According to PET-MAD-S 1.6+D3(BJ) (machine-learned potential), W2Mo2S3Te5 (Pm) (uniaxial strain ∥ [100]: -0.75%) has a volume of 22.9 Å³/atom.
At the PBEsol level, tantalum molybdenum nitride (TaMoN2) (P-3m1) shows a density of states within about 0.2 eV of the Fermi level of 0.383 states/eV per atom and a mean Fermi velocity of 6.292 10⁵ m/s.